First-principles data

At the LDA level, a Sb atom occupying an Y lattice site in AlB2-type yttrium disilicide (1/8 substitution) (remark: doubtful: it includes the strain energy of another functional's geometry) shows an energy of substitution of 4.2 eV.